First-principles data

compound & space group & case & theory & remark & average outward breathing displacement of the defect's nearest neighbours [angstrom] & largest host-atom relaxation distance [angstrom] \\
\hline
tetragonal YRu2GeP & No. 107 & neutral Ge monovacancy, 25-atom cell & r2SCAN & - & 0.002 & 0.059 \\
tetragonal CdHgS2 & No. 122 & neutral Cd on the Hg site, 32-atom cell & r2SCAN & - & -0.021 & 0.021 \\
monoclinic NiAg5Cu6Sn4 & No. 6 & neutral Sn monovacancy (next to 8 Ag and 4 Cu), 32-atom cell & PBEsol & - & -0.109 & 0.444 \\
trigonal Sc3IrGa5 & No. 157 & neutral Ir on the Sc site, 27-atom cell & r2SCAN & - & -0.035 & 0.270 \\
orthorhombic In4P3Sb & No. 25 & neutral P monovacancy (site 2 of 2), 32-atom cell & r2SCAN & - & -0.201 & 0.481 \\
monoclinic VPtS4 & No. 12 & neutral S monovacancy (next to 2 Pt and 1 V), 36-atom cell & r2SCAN+D3(BJ) & - & 0.032 & 0.226 \\
trigonal Zr2Sn3S5Se5 & No. 156 & neutral Zr monovacancy (next to 6 S), 45-atom cell & r2SCAN+D3(BJ) & - & 0.319 & 0.987 \\
tetragonal Ca2ZrPd9 & No. 123 & neutral Ca monovacancy, 24-atom cell & r2SCAN & - & -0.080 & 0.145 \\
tetragonal SrZn2InGa & No. 107 & neutral Zn on the Sr site, 25-atom cell & r2SCAN & - & -0.002 & 0.273 \\
trigonal NbWSe3Te & No. 156 & neutral Te monovacancy (site 2 of 2), 48-atom cell & r2SCAN+rVV10 & - & -0.224 & 0.269 \\
monoclinic TiCo6Si5 & No. 10 & neutral Si monovacancy (8-fold site), 48-atom cell & PBEsol & - & 0.039 & 0.091 \\
CuIn5S4Se4 & P-42m & neutral Se-on-In antisite (next to 4 Se), 28-atom cell & r2SCAN & - & 0.320 & 0.552 \\
orthorhombic Ag2SnSiTe4 & No. 42 & neutral Te monovacancy (site 1 of 2), 32-atom cell & r2SCAN & - & 0.725 & 1.595 \\
rhombohedral Ni4Ga3Ge & No. 146 & neutral Ge on the Ni site (next to 6 Ga, 1 Ge and 6 Ni), 32-atom cell & r2SCAN & - & 0.053 & 0.187 \\
orthorhombic Cd3Zn2S4Te & No. 44 & neutral Cd monovacancy (site 1 of 3), 30-atom cell & HSE06 & - & -0.330 & 0.651 \\
tetragonal Ba2ZnGa3Al4 & No. 115 & neutral Al on the Ga site (4-fold site), 30-atom cell & r2SCAN & - & 0.031 & 0.072 \\
monoclinic Al4NAs3 & No. 5 & neutral As monovacancy (site 1 of 2), 48-atom cell & PBEsol & - & -0.280 & 0.591 \\
rhombohedral Sc5Ti3N8 & No. 166 & neutral Ti on the Sc site (site 3 of 3), 32-atom cell & r2SCAN & - & -0.051 & 0.052 \\
monoclinic Pb6SnSe4Te3 & No. 8 & neutral Pb monovacancy (site 1 of 6), 42-atom cell & r2SCAN & - & 0.054 & 0.227 \\
WMo5C3 & Cm & neutral C vacancy (next to 4 Mo and 2 W), 36-atom cell & r2SCAN & - & -0.059 & 0.082 \\
orthorhombic VW5Mo6 & No. 71 & neutral Mo monovacancy (next to 1 V and 7 W), 24-atom cell & r2SCAN & - & -0.030 & 0.036 \\
tetragonal Sr2Zn3Al5 & No. 115 & neutral Zn on the Al site (site 2 of 4), 30-atom cell & r2SCAN & - & -0.052 & 0.052 \\
orthorhombic YWO4 & No. 65 & neutral O monovacancy (4-fold site), 24-atom cell & r2SCAN & - & -0.207 & 0.566 \\
tetragonal MnAgZn & No. 129 & neutral Mn on the Zn site, 24-atom cell & r2SCAN & doubtful & 0.001 & 0.252 \\